{"compound": "monoclinic HfO2", "space_group": "P21/c", "system": "C on O's site next to Mg on Hf's site, charge +2, on the O site with 3 Hf at 2.04 to 2.14 Å, atom: Mg with 6 O at 1.96 to 2.44 Å and 1 C at 2.34 Å, part of the defect", "method": "HSE06 ΔSCF on r²SCAN geometries", "remark": "such values missed their lab check, which had only other elements; the frozen core may make Mg's shifts 10 to 20% too large", "Mg 2p binding energy minus that of magnesium substituting for hafnium in charge state -2 [eV]": 1.19}
{"compound": "B4 ZnO", "system": "Al_Zn–Mg_Zn pair, charge +1, atom: Mg with 4 O at 1.95 to 2.01 Å, part of the defect", "method": "r²SCAN ΔSCF", "remark": "such values missed their lab check, which had only other elements; the frozen core may make Mg's shifts 10 to 20% too large", "Mg 2p binding energy minus that of magnesium substituting for zinc in charge state 0 [eV]": 0.61, "Mg 2p BE shift due to initial-state effects, relative to the Mg-on-Zn defect at q = 0 [eV]": 0.58, "final-state component of the Mg 2p CLS (vs. Mg_Zn with q = 0) [eV]": 0.03}
{"compound": "beta-Si₃N₄", "system": "Mg_Si–Va_N pair, charge +1, on the N site with 3 Si at 1.73 Å, atom: Mg with 3 N at 1.90 to 1.91 Å, part of the defect", "method": "r²SCAN ΔSCF", "remark": "such values missed their lab check, which had only other elements; the frozen core may make Mg's shifts 10 to 20% too large", "Mg 2p binding energy minus that of magnesium substituting for silicon in charge state -2 [eV]": 2.74, "Mg 2p BE shift due to initial-state effects, relative to the Mg-on-Si defect at q = -2 [eV]": 2.64, "final-state component of the Mg 2p CLS (vs. Mg_Si with q = -2) [eV]": 0.10}
{"compound": "HfZrO₄", "space_group": "Pc, no. 7", "system": "Mg_Hf–Va_O pair, polar orthorhombic phase, Hf and Zr in alternate (001) planes, charge 0, on the O site with 2 Hf at 2.04 to 2.13 Å and 1 Zr at 2.17 Å, atom: Mg with 6 O at 2.04 to 2.42 Å, part of the defect", "method": "PBEsol ΔSCF on r²SCAN geometries", "remark": "such values missed their lab check, which had only other elements; the frozen core may make Mg's shifts 10 to 20% too large", "Mg 2p binding energy minus that of magnesium substituting for hafnium in charge state -2 [eV]": 0.42}
{"compound": "B1 MgO", "system": "P_O, charge -1, atom: Mg with 5 O at 1.98 to 2.19 Å and 1 P at 2.27 Å, 2.3 Å from the defect", "method": "HSE06 ΔSCF on r²SCAN geometries", "remark": "such values missed their lab check, which had only other elements; the frozen core may make Mg's shifts 10 to 20% too large", "Mg 2p core-level shift relative to the perfect crystal [eV]": -1.04}
{"compound": "alpha-quartz SiO2", "space_group": "P3221", "system": "Mg on Si's site next to Mg on Si's site, charge -2, atom: Mg with 4 O at 1.85 to 2.03 Å, part of the defect", "method": "HSE06 ΔSCF on r²SCAN geometries", "remark": "such values missed their lab check, which had only other elements; the frozen core may make Mg's shifts 10 to 20% too large", "Mg 2p binding energy minus that of magnesium substituting for silicon in charge state -2 [eV]": 1.34}
{"compound": "InGaZnO₄", "space_group": "P2/m, no. 10", "system": "Al_Zn–Mg_Zn pair, Ga and Zn ordered in rows, charge +1, atom: Mg with 5 O at 1.96 to 2.19 Å, part of the defect", "method": "r²SCAN ΔSCF", "remark": "such values missed their lab check, which had only other elements; the frozen core may make Mg's shifts 10 to 20% too large", "Mg 2p binding energy minus that of magnesium substituting for zinc in charge state 0 [eV]": 0.39, "Mg 2p BE shift due to initial-state effects, relative to the Mg-on-Zn defect at q = 0 [eV]": 0.37, "final-state component of the Mg 2p CLS (vs. Mg_Zn with q = 0) [eV]": 0.02}
{"compound": "anatase TiO₂", "space_group": "I4₁/amd, no. 141", "system": "Mg_Ti–Hᵢ pair, charge -1, atom: Mg with 6 O at 1.99 to 2.13 Å, part of the defect", "method": "PBEsol ΔSCF on r²SCAN geometries", "remark": "such values missed their lab check, which had only other elements; the frozen core may make Mg's shifts 10 to 20% too large", "Mg 2p binding energy minus that of magnesium substituting for titanium in charge state -2 [eV]": 0.20}
{"compound": "wurtzite GaN", "space_group": "P6₃mc, no. 186", "system": "Mg_Ga–Fᵢ pair, charge -2, atom: Mg with 1 F at 1.88 Å and 4 N at 2.05 to 2.14 Å, part of the defect", "method": "r²SCAN ΔSCF", "remark": "such values missed their lab check, which had only other elements; the frozen core may make Mg's shifts 10 to 20% too large", "Mg 2p binding energy minus that of magnesium substituting for gallium in charge state -1 [eV]": -0.29, "Mg 2p BE shift due to initial-state effects, relative to the Mg-on-Ga defect at q = -1 [eV]": -0.36, "final-state component of the Mg 2p CLS (vs. Mg_Ga with q = -1) [eV]": 0.07}